Calculations on tetragonal NiCoAg10 (I4/mmm, #139) with PET-OMat-S (machine-learned potential) yield a bulk modulus of 95 GPa.

With r²SCAN, we obtain for La2AsTe (R-3m) (+0.5% biaxial strain in the (11-20) plane) a lattice constant c of 22.50 Å, a density of 6.202 g/cm³, a mean distance to the nearest neighbour of 3.120 Å, a shortest distance from As to its first shell of neighbours of 3.059 Å, a longest distance from As to its first shell of neighbours of 3.073 Å and a strain normal to the (11-20) plane of -0.363 %.

With GGA-PBEsol, we obtain for tetragonal InCsSe2 (I-4m2, #119) a hole mass (harmonic mean over directions) of 0.993 m_e, a shear modulus (Hill average) of 16.25 GPa, a Young's modulus (Hill average) of 41.20 GPa, an elastic constant C11 of 63.71 GPa and an elastic constant C12 of 8.66 GPa.

With PET-OMAD-S (machine-learned potential), we obtain for monoclinic Bi4Mg2SrBa2 (C2/m, #12) a bulk modulus of 27 GPa.

Calculations on tetragonal Pd2Au (I4/mmm, #139) with revTPSS yield a calculated band gap of 0.0 eV.

Calculations on rock-salt scandium monoselenide (+1.5% biaxial strain in the (110) plane) with GGA-PBEsol (remark: without LO-TO splitting) yield a top optical phonon of 245 cm⁻¹.

Calculations on tetragonal ordered Ga0.2Al0.8P0.4As0.6 (I-4m2, #119) with LMBJ (remark: doubtful) yield a mean electron mass of 0.38 electron masses.

Calculations on tetragonal SiPtO4 (I41md, #109) with DSH yield a calculated smallest direct gap of 4.117 eV.

With HSE, we obtain for rhombohedral In2ScYN4 (R3m, #160) a calculated smallest direct gap of 2.481 eV.

With r²SCAN, we obtain for tetragonal NiRhAg4 (I422, #97) an energy of formation of 0.3 eV per atom.

With AM05, we obtain for trigonal Zn2YBaGe2 (P-3m1, #164) (on the lattice of BaCaZn2Ge2) a density of states within about 0.2 eV of the Fermi level of 0.665 states/eV per atom.

Calculations on monoclinic AlCuSeTe (Cc, #9) with HSE yield a mean distance from Cu to its 4 nearest neighbours of 2.530 Å.